Computed values

CsLiO2Cl (space group Cm); PBEsol; DOS near EF (about ±0.2 eV): 0.845 states/eV per atom; G_Hill: 5.37 GPa; polycrystalline Young's modulus (Hill): 14.53 GPa; Poisson's ratio (Voigt–Reuss–Hill average): 0.354; vL (polycrystal): 2.828 km s⁻¹; isotropic aggregate VS: 1.346 km s⁻¹